Simulation summary

r²SCAN-D4/SMD//B3LYP-D4 with no outer waters run on aqueous conversion of [Sc(OH)4(H2O)2]⁻ (distorted octahedral, singlet) to [Sc(OH)4(H2O)]⁻ (trigonal bipyramidal, singlet), liquid water as the balancing species (remark: not checked against measurements) finished: standard Gibbs energy change at 25 °C = -10.9 kJ/mol
PBE0-D3(BJ)/SMD//B3LYP-D4 with no outer waters run on aqueous conversion of [Ce(HPO4)(H2O)8]⁺ (tricapped trigonal prismatic, doublet, ligand bound by 1 phosphoryl O, protonated at phosphoryl O) to [Ce(HPO4)(H2O)7]⁺ (dodecahedral, doublet, ligand bound by 1 phosphoryl O, protonated at phosphoryl O), balanced by liquid water; ligand, in any protonation state: phosphate (remark: not checked against measurements) finished: standard Gibbs energy change at 25 °C = -6.2 kJ/mol
r²SCAN-D4/SMD//B3LYP-D4 with no outer waters run on aqueous conversion of [Fe(C2H3O2)(H2O)5]²⁺ (octahedral, sextet, ligand bound by 1 carboxyl O) to [Fe(C2H3O2)(H2O)4]²⁺ (octahedral, sextet, ligand bound by 2 carboxyl O), balanced by liquid water; ligand, in any protonation state: acetate (remark: not checked against measurements) finished: standard Gibbs energy change at 25 °C = 14.5 kJ/mol
LC-ωPBE-D3(BJ)/SMD//B3LYP-D4 with no outer waters run on aqueous conversion of [MoO2(C6H5O2)2] (distorted octahedral, singlet, ligand bound by 2 phenolic O and 2 phenolic OH, protonated at coordinated phenolic O ×2) to [MoO(C6H4O2)(C6H5O2)(OH)] (octahedral, singlet, ligand bound by 3 phenolic O and 1 phenolic OH, protonated at coordinated phenolic O), balanced by liquid water; ligand, in any protonation state: catecholate (remark: not checked against measurements) finished: standard Gibbs energy change at 25 °C = 11.3 kJ/mol
r²SCAN-D4/SMD//B3LYP-D4 with no outer waters run on aqueous conversion of [Ce(C10H12N2O8)(H2O)2]⁻ (distorted dodecahedral, doublet, ligand bound by 2 amine N and 4 carboxyl O) to [Ce(C10H12N2O8)]⁻ (octahedral, doublet, ligand bound by 2 amine N and 4 carboxyl O), balanced by liquid water; ligand, in any protonation state: ethylenediaminetetraacetate (remark: not checked against measurements; Ce's f orbital was held fixed, which can move it by several kJ/mol) finished: standard Gibbs energy change at 25 °C = 7.7 kJ/mol
ωB97M-V/SMD//B3LYP-D4 with no outer waters run on the aqueous conversion of [VO2Cl(H2O)3] (distorted octahedral, singlet) to [VO2Cl(H2O)2] (trigonal bipyramidal, singlet), balanced by liquid water (remark: not checked against measurements) finished: standard Gibbs energy change at 25 °C = 2.9 kJ/mol
r²SCAN-D4/SMD//B3LYP-D4 with no outer waters run on aqueous conversion of [La(HO2)(H2O)7]²⁺ (distorted capped square antiprismatic, singlet, ligand bound by 1 O and 1 OH, protonated at coordinated O) to [La(HO2)(H2O)5]²⁺ (capped trigonal prismatic, singlet, ligand bound by 1 O and 1 OH, protonated at coordinated O), balanced by liquid water; ligand, in any protonation state: peroxide (remark: not checked against measurements) finished: standard Gibbs energy change at 25 °C = 10.8 kJ/mol
LC-ωPBE-D3(BJ)/SMD//B3LYP-D4 with no outer waters run on the aqueous conversion of [TiO(NH3)(H2O)4]²⁺ (octahedral, singlet) to [Ti(NH3)(OH)2(H2O)3]²⁺ (octahedral, singlet), balanced by liquid water (remark: not checked against measurements) finished: standard Gibbs energy change at 25 °C = 15.6 kJ/mol
r²SCAN-D4/SMD//B3LYP-D4 with no outer waters run on aqueous conversion of [In(C3H4N2)2(H2O)4]³⁺ (octahedral, singlet, ligand bound by 2 ring N, protonated at ring N ×2) to [In(C3H4N2)2(H2O)5]³⁺ (pentagonal bipyramidal, singlet, ligand bound by 2 ring N, protonated at ring N ×2), balanced by liquid water; ligand, in any protonation state: pyrazole (remark: not checked against measurements) finished: standard Gibbs energy change at 25 °C = 11.3 kJ/mol
ωB97M-V/SMD//B3LYP-D4 with 12 explicit outer waters and a learned potential's vibrations run on aqueous conversion of [Cu(C5H7NO4)(H2O)]⁻ (T-shaped, singlet, ligand bound by 1 amine N and 1 carboxyl O) to [Cu(C5H7NO4)(H2O)3]⁻ (tetrahedral, singlet, ligand bound by 1 amine N), balanced by liquid water; ligand, in any protonation state: L-glutamate (remark: not checked against measurements; unsure by about 10 kJ/mol) finished: standard Gibbs energy change at 25 °C = 13.0 kJ/mol
r²SCAN-D4/SMD//B3LYP-D4 with no outer waters run on the aqueous conversion of [Sn(C3H4N2)(H2O)3]²⁺ (distorted seesaw, singlet, ligand bound by 1 ring N, protonated at ring N) to [Sn(C3H4N2)(H2O)2]²⁺ (trigonal pyramidal, singlet, ligand bound by 1 ring N, protonated at ring N), balanced by liquid water; ligand, in any protonation state: pyrazole (remark: not checked against measurements) finished: standard Gibbs energy change at 25 °C = 15.3 kJ/mol
ωB97M-V/SMD//B3LYP-D4 with 12 explicit outer waters and a learned potential's vibrations run on aqueous conversion of [Mg(NH2OH)(H2O)5]²⁺ (octahedral, singlet, ligand bound by 1 O on N, protonated at amine N) to [Mg(NH2OH)(H2O)5]²⁺ (octahedral, singlet, ligand bound by 1 amine N, protonated at O on N), ligand, in any protonation state: hydroxylamine (remark: not checked against measurements; unsure by about 10 kJ/mol) finished: standard Gibbs energy change at 25 °C = 4.0 kJ/mol
r²SCAN-D4/SMD//B3LYP-D4 with no outer waters run on the aqueous conversion of [YF5(H2O)]²⁻ (octahedral, singlet) to [YF5]²⁻ (trigonal bipyramidal, singlet), balanced by liquid water (remark: not checked against measurements) finished: standard Gibbs energy change at 25 °C = 5.1 kJ/mol
LC-ωPBE-D3(BJ)/SMD//B3LYP-D4 with no outer waters run on aqueous conversion of [Fe(C3H7NO2)(OH)(H2O)4]²⁺ (octahedral, sextet, ligand bound by 1 carboxyl O, protonated at amine N) to [Fe(C3H7NO2)(OH)(H2O)3]²⁺ (octahedral, sextet, ligand bound by 2 carboxyl O, protonated at amine N), balanced by liquid water; ligand, in any protonation state: L-alaninate (remark: not checked against measurements) finished: standard Gibbs energy change at 25 °C = 3.5 kJ/mol
PBE0-D3(BJ)/SMD//B3LYP-D4 with no outer waters run on aqueous conversion of [TaCl2(OH)4]⁻ (octahedral, singlet) to [TaOCl2(OH)2]⁻ (square pyramidal, singlet), liquid water as the balancing species (remark: not checked against measurements) finished: standard Gibbs energy change at 25 °C = 9.1 kJ/mol
ωB97M-V/SMD//B3LYP-D4 with no outer waters run on aqueous conversion of [Hg(C6H5N3)(OH)(H2O)2]⁺ (distorted seesaw, singlet, ligand bound by 1 ring N, protonated at ring N) to [Hg(C6H5N3)(OH)]⁺ (linear, singlet, ligand bound by 1 ring N, protonated at ring N), balanced by liquid water; ligand, in any protonation state: benzotriazole (remark: not checked against measurements) finished: standard Gibbs energy change at 25 °C = -11.8 kJ/mol
r²SCAN-D4/SMD//B3LYP-D4 with no outer waters run on the aqueous conversion of [HfCl(H2O)7]³⁺ (dodecahedral, singlet) to [HfCl(H2O)8]³⁺ (capped square antiprismatic, singlet), balanced by liquid water (remark: not checked against measurements) finished: standard Gibbs energy change at 25 °C = 25.9 kJ/mol
LC-ωPBE-D3(BJ)/SMD//B3LYP-D4 with no outer waters run on aqueous conversion of [Zr(C6H5O7)(OH)(H2O)4] (square antiprismatic, singlet, ligand bound by 1 alcohol O and 2 carboxyl O, protonated at carboxyl O) to [Zr(C6H6O7)(OH)2(H2O)] (octahedral, singlet, ligand bound by 1 alcohol OH and 2 carboxyl O, protonated at carboxyl O and coordinated alcohol O), balanced by liquid water; ligand, in any protonation state: citrate (remark: not checked against measurements) finished: standard Gibbs energy change at 25 °C = -15.7 kJ/mol
r²SCAN-D4/SMD//B3LYP-D4 with no outer waters run on aqueous conversion of [Ge(HPO4)(OH)4]²⁻ (trigonal bipyramidal, singlet, ligand bound by 1 phosphoryl O, protonated at phosphoryl O) to [Ge(HPO4)(OH)4(H2O)]²⁻ (octahedral, singlet, ligand bound by 1 phosphoryl O, protonated at phosphoryl O), balanced by liquid water; ligand, in any protonation state: phosphate (remark: not checked against measurements) finished: standard Gibbs energy change at 25 °C = 21.6 kJ/mol
LC-ωPBE-D3(BJ)/SMD//B3LYP-D4 with no outer waters run on aqueous conversion of [Mn(C3H4N2)(H2O)5]²⁺ (octahedral, sextet, ligand bound by 1 ring N, protonated at ring N) to [Mn(C3H4N2)(H2O)6]²⁺ (pentagonal bipyramidal, sextet, ligand bound by 1 ring N, protonated at ring N), balanced by liquid water; ligand, in any protonation state: pyrazole (remark: not checked against measurements) finished: standard Gibbs energy change at 25 °C = 30.8 kJ/mol
r²SCAN-D4/SMD//B3LYP-D4 with no outer waters run on aqueous conversion of [TiF3(H2O)3] (octahedral, doublet) to [TiF3(H2O)2] (trigonal bipyramidal, doublet), liquid water as the balancing species (remark: not checked against measurements) finished: standard Gibbs energy change at 25 °C = 16.9 kJ/mol
PBE0-D3(BJ)/SMD//B3LYP-D4 with no outer waters run on aqueous conversion of [SrCl(H2O)7]⁺ (square antiprismatic, singlet) to [SrCl(H2O)5]⁺ (octahedral, singlet), liquid water as the balancing species (remark: not checked against measurements) finished: standard Gibbs energy change at 25 °C = 1.7 kJ/mol
PBE0-D3(BJ)/SMD//B3LYP-D4 with no outer waters run on aqueous conversion of [Ce(OH)(H2O)7]³⁺ (dodecahedral, singlet) to [Ce(OH)(H2O)8]³⁺ (tricapped trigonal prismatic, singlet), liquid water as the balancing species (remark: not checked against measurements) finished: standard Gibbs energy change at 25 °C = 18.5 kJ/mol
LC-ωPBE-D3(BJ)/SMD//B3LYP-D4 with no outer waters run on aqueous conversion of [Ti(H2O)6]³⁺ (octahedral, doublet) to [Ti(H2O)7]³⁺ (capped trigonal prismatic, doublet), liquid water as the balancing species (remark: not checked against measurements) finished: standard Gibbs energy change at 25 °C = 26.6 kJ/mol
LC-ωPBE-D3(BJ)/SMD//B3LYP-D4 with no outer waters run on aqueous conversion of [TiO(NO3)(OH)(H2O)3] (distorted octahedral, singlet, ligand bound by 1 O) to [TiO(NO3)(OH)(H2O)2] (octahedral, singlet, ligand bound by 2 O), balanced by liquid water; ligand, in any protonation state: nitrate (remark: not checked against measurements) finished: standard Gibbs energy change at 25 °C = -6.2 kJ/mol
ωB97M-V/SMD//B3LYP-D4 with 12 explicit outer waters and a learned potential's vibrations run on aqueous conversion of [MoOCl(OH)3(H2O)]⁻ (octahedral, doublet) to [MoOCl(OH)3]⁻ (square pyramidal, doublet), liquid water as the balancing species (remark: not checked against measurements; unsure by about 10 kJ/mol) finished: standard Gibbs energy change at 25 °C = 10.0 kJ/mol
ωB97M-V/SMD//B3LYP-D4 with 12 explicit outer waters and a learned potential's vibrations run on the aqueous conversion of [Mo(OH)5(H2O)]⁻ (octahedral, triplet) to [Mo(OH)5]⁻ (trigonal bipyramidal, triplet), balanced by liquid water (remark: not checked against measurements; unsure by about 10 kJ/mol) finished: standard Gibbs energy change at 25 °C = 11.0 kJ/mol
PBE0-D3(BJ)/SMD//B3LYP-D4 with no outer waters run on the aqueous conversion of [AlF3(H2O)3] (octahedral, singlet) to [AlF3(H2O)] (tetrahedral, singlet), balanced by liquid water (remark: not checked against measurements) finished: standard Gibbs energy change at 25 °C = 6.0 kJ/mol
LC-ωPBE-D3(BJ)/SMD//B3LYP-D4 with no outer waters run on aqueous conversion of [Sn(C2H6O7P2)(OH)2(H2O)2] (octahedral, singlet, ligand bound by 2 phosphoryl O, protonated at alcohol O and phosphoryl O ×2) to [Sn(C2H7O7P2)(OH)3(H2O)2] (octahedral, singlet, ligand bound by 1 phosphoryl O, protonated at alcohol O and phosphoryl O ×3), balanced by liquid water; ligand, in any protonation state: 1-hydroxyethane-1,1-diphosphonate (remark: not checked against measurements) finished: standard Gibbs energy change at 25 °C = 31.0 kJ/mol
PBE0-D3(BJ)/SMD//B3LYP-D4 with no outer waters run on the aqueous conversion of [TiCl(OH)3(H2O)2] (distorted octahedral, singlet) to [TiCl(OH)3(H2O)] (trigonal bipyramidal, singlet), balanced by liquid water (remark: not checked against measurements) finished: standard Gibbs energy change at 25 °C = -0.1 kJ/mol
ωB97M-V/SMD//B3LYP-D4 with 12 explicit outer waters and a learned potential's vibrations run on aqueous conversion of [TiF(OH)4(H2O)]⁻ (octahedral, singlet) to [TiOF(OH)2]⁻ (tetrahedral, singlet), liquid water as the balancing species (remark: not checked against measurements; unsure by about 10 kJ/mol) finished: standard Gibbs energy change at 25 °C = 11.0 kJ/mol
r²SCAN-D4/SMD//B3LYP-D4 with no outer waters run on aqueous conversion of [Ba(HO2)(H2O)8]⁺ (capped square antiprismatic, singlet, ligand bound by 1 O, protonated at O) to [Ba(HO2)(H2O)7]⁺ (square antiprismatic, singlet, ligand bound by 1 O, protonated at O), balanced by liquid water; ligand, in any protonation state: peroxide (remark: not checked against measurements) finished: standard Gibbs energy change at 25 °C = 0.3 kJ/mol